Calculated properties

| formula | symmetry | measured | functional | result |
|---|---|---|---|---|
| triclinic K2MgPu3O12 | #2 | - | r²SCAN shifted to the HSE06 gap | refractive index at long wavelengths 2.04; electronic permittivity 4.17; refractive index at 589 nm 2.19; birefringence at long wavelengths 0.102; birefringence at 589 nm 0.252; onset of direct absorption at 1 per μm 2.51 eV |
| orthorhombic BiMoO4 | #30 | - | r²SCAN+U shifted to the HSE06 gap | refractive index at long wavelengths 2.63; electronic permittivity 6.94; refractive index at 589 nm 2.73; birefringence at long wavelengths 0.242; birefringence at 589 nm 0.460; onset of direct absorption at 1 per μm 1.49 eV |
| triclinic C5H8N2O | #2 | - | r²SCAN+rVV10 shifted to the HSE06 gap | refractive index at long wavelengths 1.62; electronic permittivity 2.62; refractive index at 589 nm 1.64; birefringence at long wavelengths 0.249; birefringence at 589 nm 0.264; Abbe number 54 |
| orthorhombic Lu2GeO5 | #62 | - | r²SCAN shifted to the HSE06 gap | refractive index at long wavelengths 1.90; electronic permittivity 3.61; refractive index at 589 nm 1.92; birefringence at long wavelengths 0.012; birefringence at 589 nm 0.012; Abbe number 53 |
| trigonal MnTa2O6 | #162 | MnTa2O6 (manganotantalite, Pbcn): size of the birefringence 0.15 (single crystal, at 589 nm) | r²SCAN+U shifted to the HSE06 gap | refractive index at long wavelengths 2.12; electronic permittivity 4.52; refractive index at 589 nm 2.18; birefringence at long wavelengths 0.152; birefringence at 589 nm 0.161; Abbe number 27 |
| monoclinic C10H19Cl2N5O2 | #4 | - | r²SCAN+rVV10 shifted to the HSE06 gap | refractive index at long wavelengths 1.63; electronic permittivity 2.67; refractive index at 589 nm 1.65; birefringence at long wavelengths 0.059; birefringence at 589 nm 0.061; Abbe number 44 |
| cubic NaSrTlSn | #216 | - | r²SCAN shifted to the HSE06 gap | refractive index at long wavelengths 8.80; electronic permittivity 77.5; refractive index at 589 nm 0.85; onset of direct absorption at 1 per μm 0.55 eV; computed onset above band gap 0.19 eV; onset of direct absorption at 10 per μm 0.65 eV |
| monoclinic C13H9N3O2 | #4 | - | r²SCAN+rVV10 shifted to the HSE06 gap | refractive index at long wavelengths 1.90; electronic permittivity 3.60; refractive index at 589 nm 1.98; birefringence at long wavelengths 0.470; birefringence at 589 nm 0.563; Abbe number 11 |
| monoclinic Ba5InTe6 | #12 | - | r²SCAN+rVV10 shifted to the HSE06 gap | refractive index at long wavelengths 2.97; electronic permittivity 8.81; refractive index at 589 nm 2.73; birefringence at long wavelengths 0.432; birefringence at 589 nm 0.097; onset of direct absorption at 1 per μm 0.54 eV |
| C12H18O2S | P-1 | - | r²SCAN+rVV10 shifted to the HSE06 gap | refractive index at long wavelengths 1.69; electronic permittivity 2.87; refractive index at 589 nm 1.71; birefringence at long wavelengths 0.124; birefringence at 589 nm 0.140; Abbe number 45 |
| monoclinic KTl2BS3 | #11 | - | r²SCAN+rVV10 shifted to the HSE06 gap | refractive index at long wavelengths 2.54; electronic permittivity 6.44; refractive index at 589 nm 2.83; birefringence at long wavelengths 0.363; birefringence at 589 nm 0.620; onset of direct absorption at 1 per μm 2.43 eV |
| Bi3SbO7 | C2221 | - | r²SCAN shifted to the HSE06 gap + spin-orbit coupling | refractive index at long wavelengths 2.40; electronic permittivity 5.77; refractive index at 589 nm 2.54; birefringence at long wavelengths 0.040; birefringence at 589 nm 0.038; Abbe number 12 |
| monoclinic Rb2ErTmSe4 | #10 | - | r²SCAN+rVV10 shifted to the HSE06 gap | refractive index at long wavelengths 2.27; electronic permittivity 5.14; refractive index at 589 nm 2.40; birefringence at long wavelengths 0.098; birefringence at 589 nm 0.135; onset of direct absorption at 1 per μm 3.58 eV |
| kurgantaite SrCaB5O9Cl·H2O | - | - | r²SCAN shifted to the HSE06 gap | refractive index at long wavelengths 1.65; electronic permittivity 2.71; refractive index at 589 nm 1.66; birefringence at long wavelengths 0.035; birefringence at 589 nm 0.035; Abbe number 75 |
| orthorhombic BaCaMnSe3 | #63 | - | r²SCAN+rVV10 shifted to the HSE06 gap | refractive index at long wavelengths 2.32; electronic permittivity 5.37; refractive index at 589 nm 2.45; birefringence at long wavelengths 0.041; birefringence at 589 nm 0.058; onset of direct absorption at 1 per μm 3.24 eV |
| orthorhombic LuSeI | #59 | - | r²SCAN+rVV10 shifted to the HSE06 gap | refractive index at long wavelengths 2.30; electronic permittivity 5.30; refractive index at 589 nm 2.43; birefringence at long wavelengths 0.100; birefringence at 589 nm 0.138; Abbe number 13 |
| monoclinic BiBr2Cl | #12 | - | r²SCAN+rVV10 shifted to the HSE06 gap | refractive index at long wavelengths 2.19; electronic permittivity 4.82; refractive index at 589 nm 2.31; birefringence at long wavelengths 0.122; birefringence at 589 nm 0.155; Abbe number 14 |
| cubic InTi4Se8 | #216 | - | r²SCAN shifted to the HSE06 gap | refractive index at long wavelengths 3.42; electronic permittivity 11.7; refractive index at 589 nm 3.71; onset of direct absorption at 1 per μm 1.27 eV; computed onset above band gap 0.26 eV; onset of direct absorption at 10 per μm 1.34 eV |
| monoclinic Sr6Te5Se | #12 | - | r²SCAN+rVV10 shifted to the HSE06 gap | refractive index at long wavelengths 2.31; electronic permittivity 5.32; refractive index at 589 nm 2.46; birefringence at long wavelengths 0.001; birefringence at 589 nm 0.001; onset of direct absorption at 1 per μm 3.20 eV |
| triclinic C18H10CuN4O4 | #2 | - | r²SCAN+rVV10 shifted to the HSE06 gap | refractive index at long wavelengths 1.84; electronic permittivity 3.40; refractive index at 589 nm 1.90; birefringence at long wavelengths 0.426; birefringence at 589 nm 0.468; Abbe number 21 |
| Sr2CoZrO6 | Fm-3m | - | r²SCAN+U shifted to the HSE06 gap | refractive index at long wavelengths 2.35; electronic permittivity 5.52; refractive index at 589 nm 2.54; onset of direct absorption at 1 per μm 2.79 eV; computed onset above band gap 0.43 eV; onset of direct absorption at 10 per μm 3.09 eV |
| NaY(BH4)4 | C2221 | - | r²SCAN shifted to the HSE06 gap | refractive index at long wavelengths 1.55; electronic permittivity 2.41; refractive index at 589 nm 1.57; birefringence at long wavelengths 0.002; birefringence at 589 nm 0.002; Abbe number 42 |
| cubic Sr2GaRuO6 | #225 | - | r²SCAN shifted to the HSE06 gap | refractive index at long wavelengths 2.35; electronic permittivity 5.51; refractive index at 589 nm 2.56; onset of direct absorption at 1 per μm 2.82 eV; computed onset above band gap 0.68 eV; onset of direct absorption at 10 per μm 2.92 eV |
| orthorhombic KSr2NpO5 | #71 | - | r²SCAN shifted to the HSE06 gap | refractive index at long wavelengths 1.82; electronic permittivity 3.32; refractive index at 589 nm 1.85; birefringence at long wavelengths 0.076; birefringence at 589 nm 0.080; Abbe number 37 |